formula  space group  system  functional  shear modulus G [GPa]  Young's modulus of elasticity [GPa]  experimental value
Th2Zr3Si4  P21/c  -  r2SCAN meta-GGA  76  188  -
La₂CdSnO₆  No. 14  -  r2SCAN meta-GGA  54  146  -
BiAsO4  I41/a  -  r2SCAN meta-GGA  43  117  -
Li4PdHg2Cd  R3m  -  r2SCAN meta-GGA  14  39  -
lithium fluoride (LiF)  -  -  r2SCAN meta-GGA  58  139  shear modulus = 45 GPa, Young's modulus = 116 GPa (cubic, polycrystal, 293 K)
NaOH·H2O  Cc  -  r2SCAN meta-GGA  9.1  24.3  -
CdZn(CO₃)₂  No. 2  -  r2SCAN meta-GGA  44  117  -
half-Heusler LiMgBi  -  -  r2SCAN meta-GGA  25.9  61.9  -
LiClF₂  No. 5  -  r2SCAN+rVV10  10.4  27.5  -
neodymium oxide (Nd₂O₃)  No. 164  -  r2SCAN meta-GGA  48  128  -
LiAgI2  P-4m2  -  r2SCAN+rVV10  4.7  13.2  -
Cs₂CdGeTe₄  No. 121  -  r2SCAN+rVV10  10  25.5  -
barium hexafluorosilicate (BaSiF₆)  No. 148  -  r2SCAN+rVV10  31.7  79.5  -
Fe₄ZnB₄  No. 59  -  r2SCAN meta-GGA  140.5  345  -
Ca₃PN  No. 221  -  r2SCAN meta-GGA  58  136  -
calcium fluoroberyllate (CaBeF₄)  No. 141  -  r2SCAN meta-GGA  31  82  -
YPd₇As₂  No. 139  -  r2SCAN meta-GGA  39  107  -
CaNi₄B₄  No. 137  -  r2SCAN meta-GGA  71.8  193  -
DyCo₃B₂  No. 191  -  r2SCAN meta-GGA  142  348  -
Yb₂TlGe₂  No. 127  -  r2SCAN meta-GGA  29  74  -
Cd₂PI  No. 115  -  r2SCAN+rVV10  12.3  33.6  -
Na₃AgSn₂O₆  No. 12  -  r2SCAN meta-GGA  51  130  -
Rh2O3(II)-type indium oxide  -  -  r2SCAN meta-GGA  75  198  In2O3 (phase not stated): Young's modulus = 160.03 GPa (film, 298 K, crystallised by plasma bombardment at -800 V bias, on glass, 30 nm indentation depth, nanoindentation)
MgCo₃SiB  No. 189  ISPIN = 1  r2SCAN meta-GGA  122  307  -
NaInTe₂  No. 122  -  r2SCAN+rVV10  5.1  14.2  -
zirconia (ZrO₂)  No. 62  -  r2SCAN+rVV10  88.6  227  ZrO2 (monoclinic, P21/c): shear modulus = 96.5 GPa; ZrO2 (phase not stated): Young's modulus = 205 GPa (298 K, typical structural ceramic)
lithium lutetium fluoride (LiLuF₄)  No. 140  -  r2SCAN meta-GGA  35  92  -
AcBO₃  No. 11  -  r2SCAN meta-GGA  43  113  -